nickel monosilicide (NiSi) (Pnma), gallium atoms randomly occupying silicon lattice sites, 3.1 defects per 100 lattice sites, i.e. 6% of the Si sublattice
functional: PBEsol
typical Ga–Ga NN distance: 4.55 Å
typical interatomic distance from gallium to the closest silicon atom: 2.69 Å
typical interatomic distance from gallium to the closest nickel atom: 2.34 Å
typical Si–Si NN distance: 2.64 Å
typical interatomic distance from silicon to the closest nickel atom: 2.27 Å
typical Ni–Ni NN distance: 2.64 Å